First-principles data

Ca$_{4}$ZnSe$_{5}$ [R$\bar{3}$m, rhombohedral] was studied in MACE-MPA-0 (machine-learned potential), where its K$_{0}$ equals 50 GPa.

Within MACE-MPA-0 (machine-learned potential), CsRb$_{2}$ReO$_{4}$ [I$\bar{4}$2m, tetragonal] is found to have a lowest zone-centre optic mode frequency (negative when imaginary) of 46.16 1/cm.

Fe$_{3}$Sn$_{4}$ [C2/m, monoclinic] (at 3 GPa) was studied in DFT (PBEsol), where its unit-cell edge length a equals 12.10 angstrom, its cell parameter along the b axis equals 4.082 angstrom, its c equals 5.207 angstrom, its volumetric mass density equals 8.747 g/cm³, its mean nearest-neighbour (NN) spacing equals 2.551 angstrom and its minimum first-shell distance around Fe equals 2.536 angstrom.

Cu$_{5}$Co$_{7}$ [P3m1, trigonal] was studied in r2SCAN meta-GGA, where its total magnetic moment per atom equals 1.05 μB per atom.